First-principles data

PBEsol predicts that C13 Cd11 N26 Sr2 (P-1, no. 2) (dopants on nearby sites) has a theoretical largest eigenvalue gap in the neighborhood of the Fermi level of 2.436 eV and a theoretical electronic gap between occupied and empty levels of 2.436 eV.